According to r²SCAN, In5GaN5As (space group #8) (+1% biaxial strain in the (001) plane) has a maximum first-shell Ga–neighbour separation r_max of 2.126 Å and a strain component in the direction normal to (001) of -0.974 %.